Relaxed structures from a DFT study of CoCp(CO)2 adsorbed on fluorinated anatase TiO2(101), with 5.2 terminal F and 5.2 bridging F per nm²

They can include metastable forms and reference structures, such as a clean host or a free molecule. Learned potentials proposed many of the starting structures, and made any amorphous part.

A slab (C7CoF24H5O86Ti48), relaxed in r2SCAN+rVV10 with the first 42 atoms held:
171
Lattice="11.3252 0 0 0 10.2475 0 0 0 36" pbc="T T F"
F 3.767 3.546 5.002
F 7.538 3.544 5.002
F 11.314 3.545 5
F 1.879 8.669 5.002
F 5.65 8.667 5.001
F 9.429 8.669 5.001
F 3.764 1.224 6.089
F 7.542 1.224 6.09
F 11.317 1.224 6.089
F 1.877 6.347 6.089
F 5.652 6.347 6.089
F 9.429 6.348 6.089
Ti 3.766 3.128 6.697
Ti 7.542 3.128 6.697
Ti 11.317 3.127 6.695
Ti 1.878 8.25 6.697
Ti 5.652 8.25 6.696
Ti 9.428 8.251 6.696
O 1.878 3.411 6.979
O 5.653 3.412 6.982
O 9.428 3.411 6.98
O 3.765 8.535 6.982
O 7.541 8.535 6.98
O 11.316 8.536 6.98
O 3.765 4.921 7.495
O 7.541 4.921 7.494
O 11.316 4.92 7.494
O 1.878 10.044 7.495
O 5.653 10.044 7.493
O 9.428 10.045 7.494
Ti 3.766 0.142 7.724
Ti 7.541 0.141 7.724
Ti 11.317 0.142 7.724
Ti 1.879 5.265 7.725
Ti 5.654 5.265 7.725
Ti 9.43 5.266 7.725
O 3.767 1.957 8.402
O 7.542 1.957 8.403
O 11.316 1.958 8.403
O 1.879 7.081 8.402
O 5.655 7.081 8.403
O 9.43 7.081 8.403
O 1.878 4.924 9.569
O 5.654 4.924 9.57
O 9.428 4.924 9.57
O 3.766 10.048 9.57
O 7.54 10.048 9.571
O 11.316 10.048 9.57
Ti 3.767 1.677 10.265
Ti 7.542 1.677 10.265
Ti 11.316 1.677 10.265
Ti 1.878 6.802 10.265
Ti 5.654 6.802 10.265
Ti 9.429 6.801 10.266
O 1.879 2.022 10.465
O 5.654 2.022 10.466
O 9.428 2.022 10.466
O 3.766 7.147 10.465
O 7.541 7.147 10.465
O 11.316 7.147 10.465
O 3.767 3.507 11.033
O 7.541 3.507 11.034
O 11.316 3.507 11.033
O 1.879 8.632 11.034
O 5.654 8.631 11.035
O 9.428 8.631 11.036
Ti 1.878 3.856 11.215
Ti 5.654 3.857 11.216
Ti 9.429 3.857 11.218
Ti 3.766 8.981 11.216
Ti 7.541 8.981 11.218
Ti 11.316 8.981 11.218
O 3.768 0.59 11.909
O 7.541 0.589 11.911
O 11.316 0.59 11.909
O 1.878 5.714 11.907
O 5.654 5.714 11.909
O 9.428 5.714 11.909
O 1.88 3.555 13.099
O 5.653 3.556 13.103
O 9.429 3.556 13.102
O 3.766 8.68 13.101
O 7.54 8.679 13.104
O 11.316 8.68 13.103
Ti 3.767 0.289 13.774
Ti 7.542 0.286 13.776
Ti 11.315 0.288 13.775
Ti 1.878 5.415 13.77
Ti 5.654 5.414 13.773
Ti 9.428 5.411 13.774
O 1.879 0.641 13.973
O 5.654 0.64 13.977
O 9.429 0.639 13.976
O 3.766 5.766 13.971
O 7.541 5.765 13.975
O 11.315 5.766 13.973
O 7.541 2.122 14.549
O 3.768 2.121 14.553
O 11.316 2.122 14.55
O 1.878 7.245 14.553
O 5.654 7.245 14.553
O 9.428 7.245 14.552
Ti 1.879 2.464 14.735
Ti 5.656 2.466 14.738
Ti 9.428 2.463 14.744
Ti 3.765 7.589 14.737
Ti 7.541 7.588 14.743
Ti 11.314 7.588 14.742
O 1.878 4.351 15.427
O 5.654 4.353 15.436
O 9.426 4.35 15.436
O 3.765 9.473 15.434
O 7.543 9.472 15.439
O 11.317 9.476 15.437
O 1.877 2.197 16.617
O 5.661 2.198 16.622
O 9.426 2.193 16.62
O 3.77 7.318 16.619
O 7.541 7.315 16.625
O 11.309 7.32 16.62
Ti 1.875 4.045 17.249
Ti 5.653 4.04 17.26
Ti 9.429 4.029 17.26
Ti 3.768 9.164 17.261
Ti 7.546 9.153 17.265
Ti 11.311 9.155 17.262
O 3.764 4.378 17.509
O 7.541 4.371 17.519
O 11.314 4.375 17.506
O 1.877 9.494 17.517
O 5.657 9.497 17.514
O 9.428 9.494 17.519
O 3.769 0.763 18.017
O 11.316 0.758 18.044
O 1.874 5.889 18.016
O 9.429 5.881 18.048
O 7.543 0.758 18.05
O 5.652 5.879 18.059
Ti 1.874 1.043 18.292
Ti 5.656 1.045 18.299
Ti 9.427 1.043 18.332
Ti 3.763 6.175 18.296
Ti 7.546 6.165 18.319
Ti 11.315 6.166 18.317
F 9.446 2.942 18.918
F 1.872 2.961 18.91
F 5.633 2.951 18.918
F 3.773 8.076 18.916
F 7.539 8.063 18.924
F 11.316 8.065 18.921
F 5.627 0.648 20.021
F 9.438 0.612 20.03
F 1.924 0.673 20.015
F 0.025 5.738 20.022
F 7.552 5.734 20.029
F 3.709 5.766 20.016
H 2.87 3.042 20.901
O 7.643 2.877 21.307
C 6.666 3.32 21.699
C 3.3 3.107 21.887
H 4.506 1.241 22.04
Co 5.166 3.953 22.321
C 5.619 5.635 22.273
O 5.874 6.749 22.285
C 4.17 2.161 22.492
H 2.623 5.105 22.591
C 3.175 4.197 22.78
C 4.523 2.635 23.803
C 3.913 3.892 23.979
H 5.176 2.135 24.5
H 4.013 4.536 24.839

A slab (C7CoF24H5O86Ti48, net moment 2 μB), relaxed in r2SCAN+rVV10 with the first 42 atoms held:
171
Lattice="11.3252 0 0 0 10.2475 0 0 0 36" pbc="T T F"
F 3.767 3.546 5.002
F 7.538 3.544 5.002
F 11.314 3.545 5
F 1.879 8.669 5.002
F 5.65 8.667 5.001
F 9.429 8.669 5.001
F 3.764 1.224 6.089
F 7.542 1.224 6.09
F 11.317 1.224 6.089
F 1.877 6.347 6.089
F 5.652 6.347 6.089
F 9.429 6.348 6.089
Ti 3.766 3.128 6.697
Ti 7.542 3.128 6.697
Ti 11.317 3.127 6.695
Ti 1.878 8.25 6.697
Ti 5.652 8.25 6.696
Ti 9.428 8.251 6.696
O 1.878 3.411 6.979
O 5.653 3.412 6.982
O 9.428 3.411 6.98
O 3.765 8.535 6.982
O 7.541 8.535 6.98
O 11.316 8.536 6.98
O 3.765 4.921 7.495
O 7.541 4.921 7.494
O 11.316 4.92 7.494
O 1.878 10.044 7.495
O 5.653 10.044 7.493
O 9.428 10.045 7.494
Ti 3.766 0.142 7.724
Ti 7.541 0.141 7.724
Ti 11.317 0.142 7.724
Ti 1.879 5.265 7.725
Ti 5.654 5.265 7.725
Ti 9.43 5.266 7.725
O 3.767 1.957 8.402
O 7.542 1.957 8.403
O 11.316 1.958 8.403
O 1.879 7.081 8.402
O 5.655 7.081 8.403
O 9.43 7.081 8.403
O 1.878 4.923 9.573
O 5.653 4.924 9.571
O 9.43 4.923 9.572
O 3.766 10.047 9.573
O 7.541 10.047 9.573
O 11.317 10.047 9.574
Ti 3.765 1.676 10.266
Ti 7.542 1.679 10.266
Ti 11.319 1.675 10.266
Ti 1.879 6.801 10.266
Ti 5.653 6.804 10.265
Ti 9.431 6.804 10.266
O 1.879 2.024 10.464
O 5.654 2.023 10.463
O 9.431 2.023 10.463
O 3.766 7.15 10.462
O 11.317 7.15 10.463
O 7.542 7.15 10.462
O 3.766 3.505 11.042
O 7.542 3.506 11.038
O 11.318 3.505 11.044
O 1.879 8.629 11.046
O 5.654 8.63 11.046
O 9.43 8.629 11.046
Ti 1.879 3.859 11.215
Ti 5.653 3.855 11.207
Ti 9.431 3.857 11.208
Ti 3.765 8.983 11.213
Ti 7.542 8.985 11.205
Ti 11.318 8.983 11.216
O 3.764 0.59 11.914
O 7.545 0.591 11.914
O 11.319 0.589 11.916
O 1.879 5.714 11.912
O 5.652 5.715 11.907
O 9.432 5.714 11.909
O 1.879 3.556 13.114
O 5.657 3.553 13.101
O 9.428 3.553 13.106
O 3.765 8.677 13.113
O 7.542 8.678 13.108
O 11.318 8.677 13.115
Ti 3.764 0.286 13.776
Ti 7.544 0.294 13.777
Ti 11.322 0.283 13.778
Ti 1.88 5.412 13.776
Ti 5.651 5.418 13.765
Ti 9.433 5.416 13.769
O 1.88 0.641 13.982
O 5.655 0.644 13.971
O 9.432 0.644 13.977
O 3.766 5.775 13.967
O 7.542 5.77 13.966
O 11.319 5.771 13.971
O 3.765 2.119 14.562
O 7.544 2.118 14.572
O 11.32 2.119 14.568
O 1.879 7.243 14.577
O 5.654 7.241 14.573
O 9.43 7.241 14.568
Ti 1.88 2.469 14.74
Ti 5.652 2.465 14.72
Ti 9.436 2.468 14.722
Ti 3.765 7.594 14.734
Ti 7.542 7.595 14.706
Ti 11.319 7.59 14.74
O 1.884 4.355 15.45
O 5.638 4.351 15.423
O 9.444 4.355 15.433
O 3.775 9.477 15.448
O 7.543 9.471 15.444
O 11.318 9.471 15.453
O 1.882 2.198 16.642
O 5.639 2.199 16.628
O 9.445 2.202 16.635
O 3.754 7.321 16.643
O 7.551 7.312 16.625
O 11.316 7.311 16.648
Ti 5.644 4.047 17.235
Ti 9.438 4.04 17.245
Ti 1.88 4.024 17.267
Ti 0.002 9.146 17.27
Ti 3.765 9.16 17.268
Ti 7.547 9.171 17.264
O 3.763 4.376 17.531
O 7.544 4.399 17.454
O 11.32 4.387 17.517
O 1.883 9.504 17.526
O 5.658 9.499 17.531
O 9.437 9.495 17.529
O 7.549 0.761 18.01
O 5.649 5.89 18.005
O 3.773 0.762 18.07
O 11.32 0.757 18.069
O 1.883 5.876 18.107
O 9.423 5.875 18.083
Ti 7.539 6.188 18.209
Ti 1.884 1.049 18.332
Ti 9.443 1.05 18.282
Ti 5.66 1.056 18.28
Ti -0.001 6.174 18.325
Ti 3.766 6.187 18.3
F 1.872 2.948 18.945
F 5.735 2.984 18.909
F 9.398 2.97 18.929
F 0.003 8.066 18.949
F 3.768 8.083 18.938
F 7.545 8.056 18.928
F 1.885 0.636 20.045
F 5.723 0.729 20.028
F 9.376 0.69 20.024
F 7.428 5.696 19.992
F 3.878 5.803 20.042
F 11.261 5.74 20.051
H 9.526 4.336 20.893
H 7.984 2.159 21.209
O 4.338 3.268 21.336
C 5.307 3.847 21.433
C 8.91 4.11 21.748
C 8.07 2.987 21.896
Co 6.821 4.682 21.892
C 6.058 6.244 22.29
O 5.573 7.225 22.586
C 8.669 4.975 22.839
H 9.125 5.942 22.986
C 7.394 3.097 23.177
H 6.695 2.378 23.576
C 7.764 4.313 23.757
H 7.407 4.714 24.693

A slab (C7CoF24H5O86Ti48), relaxed in r2SCAN+rVV10 with the first 42 atoms held:
171
Lattice="11.3252 0 0 0 10.2475 0 0 0 36" pbc="T T F"
F 3.767 3.546 5.002
F 7.538 3.544 5.002
F 11.314 3.545 5
F 1.879 8.669 5.002
F 5.65 8.667 5.001
F 9.429 8.669 5.001
F 3.764 1.224 6.089
F 7.542 1.224 6.09
F 11.317 1.224 6.089
F 1.877 6.347 6.089
F 5.652 6.347 6.089
F 9.429 6.348 6.089
Ti 3.766 3.128 6.697
Ti 7.542 3.128 6.697
Ti 11.317 3.127 6.695
Ti 1.878 8.25 6.697
Ti 5.652 8.25 6.696
Ti 9.428 8.251 6.696
O 1.878 3.411 6.979
O 5.653 3.412 6.982
O 9.428 3.411 6.98
O 3.765 8.535 6.982
O 7.541 8.535 6.98
O 11.316 8.536 6.98
O 3.765 4.921 7.495
O 7.541 4.921 7.494
O 11.316 4.92 7.494
O 1.878 10.044 7.495
O 5.653 10.044 7.493
O 9.428 10.045 7.494
Ti 3.766 0.142 7.724
Ti 7.541 0.141 7.724
Ti 11.317 0.142 7.724
Ti 1.879 5.265 7.725
Ti 5.654 5.265 7.725
Ti 9.43 5.266 7.725
O 3.767 1.957 8.402
O 7.542 1.957 8.403
O 11.316 1.958 8.403
O 1.879 7.081 8.402
O 5.655 7.081 8.403
O 9.43 7.081 8.403
O 1.878 4.924 9.571
O 5.654 4.924 9.571
O 9.429 4.924 9.571
O 3.766 10.048 9.57
O 7.541 10.047 9.57
O 11.316 10.048 9.571
Ti 3.766 1.678 10.265
Ti 7.542 1.678 10.265
Ti 11.316 1.677 10.265
Ti 1.878 6.801 10.265
Ti 5.654 6.802 10.266
Ti 9.43 6.8 10.266
O 1.879 2.024 10.464
O 5.654 2.024 10.464
O 9.429 2.023 10.465
O 3.766 7.147 10.464
O 7.542 7.146 10.465
O 11.316 7.146 10.465
O 3.767 3.507 11.037
O 7.542 3.507 11.037
O 11.316 3.507 11.038
O 1.879 8.63 11.036
O 5.654 8.63 11.035
O 9.429 8.63 11.037
Ti 1.879 3.857 11.217
Ti 5.654 3.858 11.214
Ti 9.43 3.857 11.217
Ti 3.766 8.981 11.213
Ti 7.542 8.981 11.213
Ti 11.316 8.982 11.217
O 3.767 0.59 11.908
O 7.543 0.59 11.909
O 11.317 0.59 11.91
O 1.878 5.714 11.911
O 5.654 5.714 11.91
O 9.43 5.713 11.911
O 1.88 3.555 13.105
O 5.654 3.556 13.104
O 9.429 3.555 13.106
O 3.767 8.679 13.102
O 7.54 8.679 13.103
O 11.316 8.68 13.105
Ti 3.767 0.291 13.772
Ti 7.543 0.291 13.771
Ti 11.317 0.288 13.773
Ti 1.877 5.411 13.775
Ti 5.654 5.415 13.775
Ti 9.43 5.41 13.775
O 1.879 0.642 13.972
O 5.655 0.644 13.971
O 9.43 0.643 13.973
O 3.766 5.766 13.974
O 7.542 5.766 13.975
O 11.316 5.764 13.976
O 3.767 2.121 14.558
O 7.543 2.121 14.558
O 11.317 2.121 14.556
O 1.878 7.245 14.555
O 5.654 7.245 14.559
O 9.429 7.245 14.553
Ti 1.878 2.464 14.74
Ti 5.655 2.468 14.732
Ti 9.431 2.465 14.74
Ti 3.764 7.59 14.733
Ti 7.543 7.59 14.732
Ti 11.316 7.589 14.741
O 1.877 4.349 15.438
O 9.429 4.349 15.441
O 5.655 4.352 15.435
O 3.767 9.475 15.431
O 7.546 9.475 15.433
O 11.317 9.477 15.439
O 1.873 2.192 16.625
O 5.656 2.198 16.621
O 9.435 2.191 16.629
O 3.759 7.323 16.622
O 7.551 7.321 16.625
O 11.311 7.32 16.624
Ti 1.872 4.026 17.26
Ti 5.653 4.043 17.261
Ti 9.435 4.027 17.264
Ti 3.765 9.165 17.253
Ti 7.545 9.168 17.255
Ti 11.32 9.153 17.261
O 3.763 4.372 17.511
O 7.545 4.376 17.516
O 11.316 4.369 17.521
O 1.881 9.501 17.512
O 5.655 9.507 17.5
O 9.433 9.495 17.524
O 3.768 0.764 18.029
O 7.544 0.761 18.038
O 1.875 5.881 18.04
O 5.654 5.887 18.028
O 11.318 0.755 18.068
O 9.431 5.882 18.051
Ti 1.881 1.043 18.32
Ti 9.434 1.044 18.318
Ti 5.654 1.056 18.281
Ti 3.755 6.167 18.289
Ti 7.547 6.171 18.284
Ti 11.316 6.168 18.327
F 1.881 2.942 18.926
F 9.427 2.942 18.929
F 5.656 2.956 18.916
F 0.023 8.067 18.921
F 3.787 8.082 18.92
F 7.512 8.086 18.916
F 1.923 0.616 20.03
F 5.642 0.648 20.009
F 9.397 0.621 20.035
F 11.321 5.744 20.031
F 3.784 5.778 20.011
F 7.518 5.805 20.022
H 5.534 7.54 20.607
O 9.527 8.059 21.16
C 5.596 7.797 21.648
C 8.588 8.437 21.682
H 4.484 9.709 21.765
O 7.539 1.561 22.291
C 5.043 8.931 22.261
C 7.4 0.433 22.372
H 6.878 6.161 22.473
Co 7.125 8.954 22.497
C 6.322 7.068 22.652
C 5.417 8.912 23.655
C 6.164 7.735 23.9
H 5.154 9.664 24.383
H 6.602 7.438 24.839
